Simulation summary

r2SCAN+rVV10 predicts that Cs6AgBr5 [C2/m] has a computed direct band gap of 2.83 eV.
r2SCAN + SOC predicts that RbUO3I [P21/m] has a magnitude of the valence-band spin splitting of 0.00 meV, an α (VB spin splitting) of 0.00 eV Å, a SOC-induced conduction-band spin splitting of 0.00 meV and a CB spin-splitting coefficient α of 0.00 eV Å.
r2SCAN meta-GGA predicts that Rb3Au2I [I4/mmm] has a 4p orbital population per Rb atom (occupied states) of 6.0, an occupied Rb 4p band center relative to the valence band maximum of -9.98 eV, a 5d orbital population per Au atom (occupied states) of 10, an occupied Au 5d band center relative to the valence band maximum of -0.99 eV, a 5p orbital population per I atom (occupied states) of 5.7 and an occupied I 5p band center relative to the valence band maximum of -1.09 eV.
r2SCAN meta-GGA predicts that ScMnNiGe2 [I-4m2] has a largest on-site spin moment (sphere-integrated) of 3.41 Bohr magnetons.
r2SCAN+U gives Mg2FeO3 [P-1] a principal component of the electric field gradient at the magnesium site of -0.24 ×10²¹ V/m², a Mg-site field-gradient asymmetry parameter of 0.43, an unsigned quadrupole coupling constant (QCC) of Mg of 1.16 MHz, a Mg NQR frequency ν_NQR (highest line) of 0.337 MHz, a principal component of the electric field gradient at the iron site of 18.7 ×10²¹ V/m² and a Fe-site field-gradient asymmetry parameter of 0.25.
r2SCAN meta-GGA gives CaCuSn4 [Cmcm] a free-carrier plasma energy without interband screening of 5.76 eV, a minimum unscreened ħω_p over polarizations of 3.15 eV, a lowest bulk plasmon energy of 13.11 eV, a plasmonic FOM (−Re ε/Im ε) at 633 nm of 0.51, a solar absorptance at zero transmittance of 28 % and a luminous transmittance of a 10 nm thick film of 17 %.
r2SCAN meta-GGA gives Yb2GaAsO6 [C2/m] a mean net atomic charge of Yb from Bader analysis of 1.84 e, a mean net atomic charge of Ga from Bader analysis of 1.94 e, a mean net atomic charge of As from Bader analysis of 2.41 e and a mean net atomic charge of O from Bader analysis of -1.34 e.
HSE06 hybrid DFT gives Sr2CaS3 [P-3m1] a computed direct band gap of 4.04 eV and a computed fundamental gap including spin–orbit effects of 3.36 eV.
r2SCAN meta-GGA gives Ta5Ru4Rh [P4/mmm] a computed fundamental gap including spin–orbit effects of 0.00 eV.
r2SCAN meta-GGA predicts that NbMo [Cmmm] has a color coordinate L* of 83, a CIELAB a* of 0.00, a b* value of 1 and a CIE 1976 a,b chroma of 1.
r2SCAN meta-GGA predicts that Ti4CoNiAs2 [Pm] has a density of electronic states at εF of 0.59 per eV per atom.
r2SCAN+U+rVV10 predicts that KYVBr6 [P-31c] has an occupied Br 4p band center relative to the valence band maximum of -2.77 eV.